[LDA (VWN)] L10 PtZn: density of states N(E) averaged over approximately EF ± 0.4 eV = 0.214 states/eV per atom
[DFT (r2SCAN)] trigonal Ba3O9Sc2Zr [P-3m1, no. 164], (11-20)-plane biaxial strain: +3%: density of states N(E) averaged over approximately EF ± 0.4 eV = 0.800 states/eV per atom, strain energy = 19.12 meV/atom, average in-plane stress (σxx + σyy)/2 (tensile > 0) = 6.563 GPa
[hybrid DFT (HSE06)] tetragonal HfIn6Sc4Ti [I4/mmm, no. 139], +2.25% (001) biaxial strain, out-of-plane dimension fixed: density of states N(E) averaged over approximately EF ± 0.4 eV = 0.444 states/eV per atom, spin polarization ratio near the Fermi energy = 13.77 %, maximum atom-resolved spin moment = 1.349 Bohr magnetons, strain energy = 15.29 meV/atom, average in-plane stress (σxx + σyy)/2 (tensile > 0) = 3.626 GPa
[HSE12s] InCoCu2Sn8 [I4/mmm]: density of states N(E) averaged over approximately EF ± 0.4 eV = 0.451 states/eV per atom
[DFT (r2SCAN)] tetragonal As6GeHf4Pb [I-42m, no. 121]: density of states N(E) averaged over approximately EF ± 0.4 eV = 0.380 states/eV per atom
[hybrid DFT (HSE06)] Ir2PbGe [P-6m2] (remark: doubtful): density of states N(E) averaged over approximately EF ± 0.4 eV = 0.344 states/eV per atom
[DFT (r2SCAN)] tetragonal Os3V2 [I4/mmm, no. 139]: density of states N(E) averaged over approximately EF ± 0.4 eV = 0.735 states/eV per atom, highest Γ-point phonon frequency of the simulation cell = 316.9 1/cm
[TPSS] orthorhombic FeIr5 [Cmmm, no. 65], +1.2% uniaxial strain parallel to [100]: density of states N(E) averaged over approximately EF ± 0.4 eV = 1.044 states/eV per atom, maximum atom-resolved spin moment = 2.659 Bohr magnetons
[DFT (r2SCAN)] orthorhombic Co4Ge4Zr3 [Immm, no. 71], (001)-plane biaxial strain: -2.4%: density of states N(E) averaged over approximately EF ± 0.4 eV = 0.633 states/eV per atom, strain energy = 19.67 meV/atom, average in-plane stress (σxx + σyy)/2 (tensile > 0) = -9.388 GPa
[N12] rhombohedral Ag6Ca3In2Sr [R3m, no. 160]: density of states N(E) averaged over approximately EF ± 0.4 eV = 0.506 states/eV per atom
[WC] orthorhombic F4NbRb2 [Fmmm, no. 69]: density of states N(E) averaged over approximately EF ± 0.4 eV = 0.743 states/eV per atom
[LAK] TiMoGeC3 [P3m1], -0.8% biaxial strain in the (0001) plane: density of states N(E) averaged over approximately EF ± 0.4 eV = 0.157 states/eV per atom
[DFT (LDA)] trigonal MnPb2Sc3 [P-3m1, no. 164]: density of states N(E) averaged over approximately EF ± 0.4 eV = 1.074 states/eV per atom, spin polarization ratio near the Fermi energy = -34.33 %, maximum atom-resolved spin moment = 2.925 Bohr magnetons
[r2SCAN-L] hexagonal OTi [P-62m, no. 189]: density of states N(E) averaged over approximately EF ± 0.4 eV = 0.227 states/eV per atom
[DFT (r2SCAN)] orthorhombic OTi2Zr [Imma, no. 74] (remark: doubtful: the cells may differ in a second way, such as a distortion that only some of them made, so their differences needn't come from the stated change): density of states N(E) averaged over approximately EF ± 0.4 eV = 0.559 states/eV per atom, highest Γ-point phonon frequency of the simulation cell = 554.9 1/cm, mixing energy relative to Zr3O and Ti3O in the R-3c structure = -35.30 meV/atom
[DFT (r2SCAN)] tetragonal Al6Co4MoW [I4/mmm, no. 139]: density of states N(E) averaged over approximately EF ± 0.4 eV = 0.459 states/eV per atom, spin polarization ratio near the Fermi energy = 22.05 %, maximum atom-resolved spin moment = 0.616 Bohr magnetons
[SOGGA] tetragonal Ag2InY3 [P4/mmm, no. 123]: density of states N(E) averaged over approximately EF ± 0.4 eV = 0.825 states/eV per atom
[DFT (r2SCAN)] orthorhombic Ag3AlIn2Zr6 [Cmmm, no. 65]: density of states N(E) averaged over approximately EF ± 0.4 eV = 0.737 states/eV per atom, highest Γ-point phonon frequency of the simulation cell = 259.6 1/cm, mixing energy relative to Zr2AgAl and Zr2AgIn in the P4/mmm structure = 8.497 meV/atom
[BEEF-vdW] hexagonal AlB2 [P6/mmm, no. 191]: density of states N(E) averaged over approximately EF ± 0.4 eV = 0.125 states/eV per atom
[optB88-vdW] tetragonal SZr [P4/nmm, no. 129]: density of states N(E) averaged over approximately EF ± 0.4 eV = 0.629 states/eV per atom
[rev-vdW-DF2] NbWMo2Si8 [P4/mmm]: density of states N(E) averaged over approximately EF ± 0.4 eV = 0.207 states/eV per atom
[DFT (LDA)] monoclinic Co4GaInY4 [C2/m, no. 12]: density of states N(E) averaged over approximately EF ± 0.4 eV = 1.043 states/eV per atom, spin polarization ratio near the Fermi energy = -2.36 %, maximum atom-resolved spin moment = 0.085 Bohr magnetons
[DFT (r2SCAN)] Ti6PdPt [Pm-3]: density of states N(E) averaged over approximately EF ± 0.4 eV = 1.203 states/eV per atom, highest Γ-point phonon frequency of the simulation cell = 298.7 1/cm, mixing energy relative to Ti3Pt and Ti3Pd in the Pm-3n structure = 1.881 meV/atom
[DFT (LDA)] tetragonal As3Cu4Hg4P [I4mm, no. 107]: density of states N(E) averaged over approximately EF ± 0.4 eV = 0.337 states/eV per atom
[DFT (r2SCAN)] tetragonal Au6HfPd2Sc3 [I4mm, no. 107]: density of states N(E) averaged over approximately EF ± 0.4 eV = 0.371 states/eV per atom, highest Γ-point phonon frequency of the simulation cell = 239.5 1/cm, mixing energy relative to Sc2PdAu3 and Hf2PdAu3 in the P4mm structure = -0.581 meV/atom
[DFT (LDA)] hexagonal NW [P-6m2, no. 187]: density of states N(E) averaged over approximately EF ± 0.4 eV = 0.504 states/eV per atom
[WC] tetragonal Ga2Pd [I4/mcm, no. 140]: density of states N(E) averaged over approximately EF ± 0.4 eV = 0.394 states/eV per atom
[DFT (LDA)] SiGe5P6 [Cm]: density of states N(E) averaged over approximately EF ± 0.4 eV = 0.074 states/eV per atom
[SCAN] hexagonal C2MoTa [P-6, no. 174], at the lattice parameters of TaNbC2: density of states N(E) averaged over approximately EF ± 0.4 eV = 0.371 states/eV per atom
[DFT (r2SCAN)] tetragonal In [I4/mmm, no. 139]: density of states N(E) averaged over approximately EF ± 0.4 eV = 0.429 states/eV per atom, highest Γ-point phonon frequency of the simulation cell = 115.0 1/cm
[DFT (r2SCAN)] tetragonal AuNb [P4/mmm, no. 123]: density of states N(E) averaged over approximately EF ± 0.4 eV = 0.801 states/eV per atom
[DFT (r2SCAN)] tetragonal AlGaGe2Ta8 [P422, no. 89], (001)-plane biaxial strain: +1.2%: density of states N(E) averaged over approximately EF ± 0.4 eV = 0.555 states/eV per atom, average in-plane stress (σxx + σyy)/2 (tensile > 0) = 4.641 GPa